Q: What does rev-vdW-DF2 give for the surface reaction CH$_3$CH$_2$OH_ads → CH$_2$CH$_2$OH_ads + H_ads on Mo(110) with 10.7 × 10¹⁴ cm⁻² of preadsorbed F (surface cell area 1.12 nm²) (remark: this method missed its lab check on clean surfaces' barriers; the layer has a lower arrangement that the search missed; the layer rearranges into a higher form than its reference, and a lower one may exist)?
A: The activation barrier from the adsorbed reactant is 0.94 eV, the reverse activation barrier from the separately adsorbed products is 1.04 eV and the energy of the transition state less that on the clean surface, both relative to the gas is -0.04 eV.

Task: estimate the r2SCAN+rVV10//rev-vdW-DF2 result for Zn(C$_2$H$_5$)F* → Zn(C$_2$H$_5$)* + F* on Rh(111) (remark: the same calculation in rev-vdW-DF2 missed its lab check; the slab's lower magnetic state isn't used).
Answer: activation barrier from the adsorbed reactant 0.27 eV and energy of the transition state relative to the gas-phase reactant -1.46 eV

Q: What does rev-vdW-DF2 give for acetylacetonate release RuO(acac)* → RuO* + acac* on ruthenium (0001) (acac: acetylacetonate) (remark: this method missed its lab check; close to its periodic image, so may depend on the cell's size; the barrier may be too low, as DFT didn't follow the whole path)?
A: The activation barrier from the adsorbed reactant is 0.76 eV.